First-principles data

Compound & Space group & Functional & Result \\
\hline
CsPaPo3 & Pm-3m & r²SCAN+rVV10 & m*$_{DOS}$ (electrons) 31 m_0; electron effective density of states (Nc) at room temperature 4.3e+21 per cm³; splitting between the lowest and second-lowest conduction bands 0.00 eV; hole eff. mass 0.27 m_0; hole density-of-states effective mass 1.4 m_0; hole effective density of states (Nv) at room temperature 4e+19 per cm³ \\
ZnAu$_2$O$_4$ & I4$_1$/amd & DFT-r2SCAN & m*$_{DOS}$ (electrons) 2.7 m_0; electron effective density of states (Nc) at room temperature 1.1e+20 per cm³; splitting between the lowest and second-lowest conduction bands 0.16 eV; hole eff. mass 2.0 m_0; hole density-of-states effective mass 1.9 m_0; hole effective density of states (Nv) at room temperature 6.4e+19 per cm³ \\
RbYHg$_2$F$_8$ & C2/m & DFT-r2SCAN & m*$_{DOS}$ (electrons) 0.63 m_0; electron effective density of states (Nc) at room temperature 1.2e+19 per cm³; splitting between the lowest and second-lowest conduction bands 1.59 eV; hole eff. mass 6.2 m_0; hole density-of-states effective mass 8.3 m_0; hole effective density of states (Nv) at room temperature 6e+20 per cm³ \\
Cu$_4$Mo$_5$O$_{17}$ & P-1 & DFT-r2SCAN & m*$_{DOS}$ (electrons) 5.6 m_0; electron effective density of states (Nc) at room temperature 3.3e+20 per cm³; splitting between the lowest and second-lowest conduction bands 0.01 eV; hole eff. mass 7.0 m_0; hole density-of-states effective mass 5.3 m_0; hole effective density of states (Nv) at room temperature 3.1e+20 per cm³ \\
Cs$_3$SrCa$_2$F$_9$ & P-3m1 & DFT-r2SCAN & m*$_{DOS}$ (electrons) 0.46 m_0; electron effective density of states (Nc) at room temperature 7.8e+18 per cm³; splitting between the lowest and second-lowest conduction bands 0.89 eV; hole eff. mass 9.5 m_0; hole density-of-states effective mass 24 m_0; hole effective density of states (Nv) at room temperature 3e+21 per cm³ \\
bixbyite Al2O3 & Ia-3 & DFT-r2SCAN & m*$_{DOS}$ (electrons) 0.40 m_0; electron effective density of states (Nc) at room temperature 6.4e+18 per cm³; splitting between the lowest and second-lowest conduction bands 3.06 eV; hole eff. mass 8.8 m_0; hole density-of-states effective mass 29 m_0; hole effective density of states (Nv) at room temperature 4e+21 per cm³ \\
Li$_3$AgS$_2$ & Ibam & DFT-r2SCAN & m*$_{DOS}$ (electrons) 0.68 m_0; electron effective density of states (Nc) at room temperature 1.4e+19 per cm³; splitting between the lowest and second-lowest conduction bands 0.35 eV; hole eff. mass 0.63 m_0; hole density-of-states effective mass 0.66 m_0; hole effective density of states (Nv) at room temperature 1.4e+19 per cm³ \\
Na(O$_2$)$_2$ & P4/mbm & DFT-r2SCAN & m*$_{DOS}$ (electrons) 16 m_0; electron effective density of states (Nc) at room temperature 1.5e+21 per cm³; CB1–CB2 separation within the CBM spin channel 0.00 eV; hole eff. mass 8.7 m_0; hole density-of-states effective mass 15 m_0; hole effective density of states (Nv) at room temperature 1.4e+21 per cm³ \\
C$_6$H$_8$CoO$_4$ & C2/c & r²SCAN+rVV10 & m*$_{DOS}$ (electrons) 17 m_0; electron effective density of states (Nc) at room temperature 1.7e+21 per cm³; CB1–CB2 separation within the CBM spin channel 0.00 eV; energy offset to the CBM of the other spin channel 2.02 eV; hole eff. mass 5.6 m_0; hole density-of-states effective mass 5.3 m_0 \\
Cs$_2$NaV$_3$F$_{12}$ & R-3 & r²SCAN+U & m*$_{DOS}$ (electrons) 20 m_0; electron effective density of states (Nc) at room temperature 2.2e+21 per cm³; CB1–CB2 separation within the CBM spin channel 0.01 eV; energy offset to the CBM of the other spin channel 1.22 eV; hole density-of-states effective mass 26 m_0; hole effective density of states (Nv) at room temperature 3.3e+21 per cm³ \\
RbCuMoCl$_6$ & C2 & r²SCAN+U+rVV10 & m*$_{DOS}$ (electrons) 11 m_0; electron effective density of states (Nc) at room temperature 9.2e+20 per cm³; CB1–CB2 separation within the CBM spin channel 2.79 eV; hole eff. mass 12 m_0; hole density-of-states effective mass 7.9 m_0; hole effective density of states (Nv) at room temperature 5.6e+20 per cm³ \\
RbNaPuF$_6$ & P-31c & DFT-r2SCAN & m*$_{DOS}$ (electrons) 25 m_0; electron effective density of states (Nc) at room temperature 3.1e+21 per cm³; CB1–CB2 separation within the CBM spin channel 0.00 eV; energy offset to the CBM of the other spin channel 0.95 eV; hole density-of-states effective mass 23 m_0; hole effective density of states (Nv) at room temperature 2.8e+21 per cm³ \\
KLiY2Cl8 & P2/m & r²SCAN+rVV10 & m*$_{DOS}$ (electrons) 4.2 m_0; electron effective density of states (Nc) at room temperature 2.2e+20 per cm³; splitting between the lowest and second-lowest conduction bands 0.51 eV; hole eff. mass 6.9 m_0; hole density-of-states effective mass 12 m_0; hole effective density of states (Nv) at room temperature 1.1e+21 per cm³ \\
Rb$_2$NaGaF$_6$ & Fm-3m & DFT-r2SCAN & m*$_{DOS}$ (electrons) 0.53 m_0; electron effective density of states (Nc) at room temperature 9.6e+18 per cm³; splitting between the lowest and second-lowest conduction bands 3.18 eV; hole eff. mass 6.8 m_0; hole density-of-states effective mass 20 m_0; hole effective density of states (Nv) at room temperature 2.2e+21 per cm³ \\
KNiRuBr$_6$ & P312 & r²SCAN+U+rVV10 & m*$_{DOS}$ (electrons) 9.8 m_0; electron effective density of states (Nc) at room temperature 7.6e+20 per cm³; CB1–CB2 separation within the CBM spin channel 1.08 eV; hole eff. mass 9.1 m_0; hole density-of-states effective mass 7.2 m_0; hole effective density of states (Nv) at room temperature 4.9e+20 per cm³ \\
Fr$_2$RbFeF$_6$ & Fm-3m & r²SCAN+U & m*$_{DOS}$ (electrons) 22 m_0; electron effective density of states (Nc) at room temperature 2.7e+21 per cm³; CB1–CB2 separation within the CBM spin channel 0.00 eV; energy offset to the CBM of the other spin channel 2.11 eV; hole eff. mass 3.9 m_0; hole density-of-states effective mass 13 m_0 \\
C$_8$H$_9$I$_3$O$_2$Te & P-1 & r²SCAN+rVV10 & m*$_{DOS}$ (electrons) 4.0 m_0; electron effective density of states (Nc) at room temperature 2e+20 per cm³; splitting between the lowest and second-lowest conduction bands 0.09 eV; hole eff. mass 1.3 m_0; hole density-of-states effective mass 3.0 m_0; hole effective density of states (Nv) at room temperature 1.3e+20 per cm³ \\
Pr$_2$CoPtO$_6$ & P2$_1$/c & r²SCAN+U & m*$_{DOS}$ (electrons) 3.8 m_0; electron effective density of states (Nc) at room temperature 1.9e+20 per cm³; CB1–CB2 separation within the CBM spin channel 0.00 eV; hole eff. mass 2.1 m_0; hole density-of-states effective mass 2.2 m_0; hole effective density of states (Nv) at room temperature 8e+19 per cm³ \\
GdSb$_5$O$_{12}$ & R-3m & DFT-r2SCAN & m*$_{DOS}$ (electrons) 13 m_0; electron effective density of states (Nc) at room temperature 1.2e+21 per cm³; CB1–CB2 separation within the CBM spin channel 0.00 eV; energy offset to the CBM of the other spin channel 0.10 eV; hole eff. mass 2.0 m_0; hole density-of-states effective mass 6.0 m_0 \\
C$_{19}$H$_{16}$N$_2$ & P-1 & r²SCAN+rVV10 & m*$_{DOS}$ (electrons) 3.7 m_0; electron effective density of states (Nc) at room temperature 1.8e+20 per cm³; splitting between the lowest and second-lowest conduction bands 0.01 eV; hole eff. mass 9.1 m_0; hole density-of-states effective mass 6.5 m_0; hole effective density of states (Nv) at room temperature 4.2e+20 per cm³ \\
AlSiAsSe & P3m1 & r²SCAN+rVV10 & m*$_{DOS}$ (electrons) 1.4 m_0; electron effective density of states (Nc) at room temperature 4.1e+19 per cm³; splitting between the lowest and second-lowest conduction bands 0.43 eV; hole eff. mass 0.43 m_0; hole density-of-states effective mass 0.81 m_0; hole effective density of states (Nv) at room temperature 1.8e+19 per cm³ \\
TlAg$_3$TiSe$_4$ & P-43m & r²SCAN+rVV10 & m*$_{DOS}$ (electrons) 2.7 m_0; electron effective density of states (Nc) at room temperature 1.1e+20 per cm³; splitting between the lowest and second-lowest conduction bands 0.35 eV; hole eff. mass 0.76 m_0; hole density-of-states effective mass 2.2 m_0; hole effective density of states (Nv) at room temperature 7.9e+19 per cm³ \\
Sr$_2$AmSbO$_6$ & P2$_1$/c & DFT-r2SCAN & m*$_{DOS}$ (electrons) 8.2 m_0; electron effective density of states (Nc) at room temperature 5.8e+20 per cm³; CB1–CB2 separation within the CBM spin channel 0.00 eV; energy offset to the CBM of the other spin channel 1.40 eV; hole eff. mass 4.4 m_0; hole density-of-states effective mass 2.6 m_0 \\
Cs$_3$CeEr$_3$Se$_8$ & R-3m & r²SCAN+rVV10 & m*$_{DOS}$ (electrons) 27 m_0; electron effective density of states (Nc) at room temperature 3.4e+21 per cm³; splitting between the lowest and second-lowest conduction bands 0.18 eV; hole eff. mass 1.1 m_0; hole density-of-states effective mass 2.4 m_0; hole effective density of states (Nv) at room temperature 9.2e+19 per cm³ \\